compound & system & functional & remark & result \\
\hline
P occupying Si sites at the (113) twin plane in C54 TiSi$_{2}$ & 1.4 solute atoms nm⁻², cell setting with a shortest and c longest & r2SCAN + Landauer transport & this method missed its lab check on pure metals' clean boundaries; may not be converged & specific resistance added to the clean boundary's 0.12 fΩ m²; specific resistance 1.79 fΩ m²; mean electron reflection probability 51.9 %; Landauer conductance per area 0.2892 ×10¹⁵ S/m² \\
O-doped GaAs (F-43m, 8.1×10²⁰ cm⁻³, 3.7% of As sites substituted) & neutral dopants on a regular lattice, r2SCAN cell of the dopant-free crystal, SOC off & LAK on r2SCAN geometries & not checked against measurements & shift of the valence band edge on doping (aligned at the host's cores) -0.069 eV; spectral weight kept by the valence band edge 92 %; share of the valence band edge on O 0.9 % \\
a shorted capacitor of wurtzite AlN (0001) between Ti-ended TiN(111) electrodes & 12 cation planes thick, rock-salt TiN strained to fit the film, abrupt single-domain model & HSE06 band edges on the r2SCAN+rVV10 line-up & this method missed its lab check; sensitive to spin & electron barrier (interface that the polarization points away from) 2.21 eV; electron barrier (interface that the polarization points toward) 2.58 eV; hole barrier (interface that the polarization points away from) 3.47 eV; hole barrier (interface that the polarization points toward) 3.09 eV \\
the reaction Ru(C6H6)(tmm)* → Ru(CH2C(CH)CH2)(C6H6)* + H* on Ru(0001) precovered with 12.6 O per nm² & 1.59 nm² cell, tmm: trimethylenemethane & optB88-vdW//rev-vdW-DF2 & the same calculation in rev-vdW-DF2 missed its lab check on clean surfaces' barriers; includes a transfer of charge that depends on the cell, and is probably overstated; the barrier may be too low, as DFT didn't follow the whole path & activation barrier from the adsorbed reactant 1.32 eV \\
isolated neutral Ca–Ti atom pair & lowest-energy electronic state found & scalar-relativistic r2SCAN & - & highest occupied orbital energy (1.8 Å apart) -3.00 eV; highest occupied orbital energy (2 Å apart) -3.23 eV; highest occupied orbital energy (2.2 Å apart) -3.24 eV; highest occupied orbital energy (2.4 Å apart) -3.08 eV \\
otherwise clean silicon (001)-(2×1) surface whose top atomic layer is germanium & reaction SnH2* → Sn* + H2(g) (elimination from an adsorbed fragment; the group's H leaves with one of its own H atoms) bridging the two atoms of one dimer (Ge and Ge), 2.36 nm² simulation cell & r2SCAN+rVV10 & not checked against measurements; the surface rearranged as it relaxed & activation barrier (from the start of the path) 0.84 eV; reverse barrier (from the adsorbed products) 0.88 eV \\
dissociative electron ionisation of isolated Co(CO)$_{3}$(NO) (products: Co(CO)$_{2}$(NO), CO⁺, 2 e⁻) & - & r2SCAN-D4//ωB97X-D3(BJ) & not checked against measurements & thermochemical threshold energy at 0 K 15.76 eV \\
F atom loss from gaseous MoO$_{2}$FCl to form MoO$_{2}$Cl & - & r2SCAN-D4//ωB97X-D3(BJ) & not checked against measurements & bond dissociation energy at 0 K 5.74 eV \\